Crystal  Symmetry  Functional  Result
Al2Au3Sc  P6_3/mmc  r²SCAN  nearest neighbours (Au–Al) 2.64 Å; nearest neighbours (Sc–Au) 2.90 Å
SrCa7Co6Fe2O24  Amm2  r2SCAN+U  states at the Fermi level 0.097 per eV per atom